| Crystal | Symmetry | System | Theory | Remark | Result |
|---|---|---|---|---|---|
| Ti3Zn2Cd | Cmmm | - | BLYP | - | computed energy band gap 0.00 eV |
| δ-AuSn | P6_3/mmc | - | r²SCAN | - | basal-plane ρλ 10.74 10⁻¹⁶ Ω m²; c-axis resistivity scaling figure of merit (ρ0λ) 12.17 10⁻¹⁶ Ω m² |
| YbHgSn | P63mc | -1% biaxial strain in the (0001) plane | PBEsol | - | strain energy Es 2.138 meV atom⁻¹; mean in-plane stress (negative in compression) -1.411 GPa |
| luzonite-type InGa3P4 | - | - | GFN1-xTB (tight binding) | - | V/N 23.1 Å^3/atom |
| InAl3As4 | P-43m | +1.6% axial strain in the [001] direction | PBEsol | - | strain energy Es 1.249 meV atom⁻¹; uniaxial stress (tension positive) 1.069 GPa |
| In2AlAs2Sb | P3m1 | in the In2AlP2Sb lattice | r²SCAN | without LO-TO splitting | top zone-centre optical mode 341 cm⁻¹ |
| BaPtAuIn | R3m | - | r²SCAN | - | basal-plane ρλ 12.34 10⁻¹⁶ Ω m²; c-axis resistivity scaling figure of merit (ρ0λ) 42.68 10⁻¹⁶ Ω m² |
| HgGaS2 | I4/mcm | - | r²SCAN | - | density of states within about 0.2 eV of the Fermi energy 0.287 states/eV per atom |
| KB3S5 | P1 | - | PBEsol | - | average electron effective mass 1.03 m_0 |
| BaCa2P2 | P-3m1 | uniaxial [11-20] strain of +3%, laterally clamped | PBEsol | without LO-TO splitting | top zone-centre optical mode 234 cm⁻¹ |
| In5GaN2P2As2 | P1 | - | PBEsol | - | bulk modulus B0 78 GPa |
| Bi4Se4I3Cl | Cm | - | vdW-DF3-opt1 | - | computed energy band gap 1.21 eV |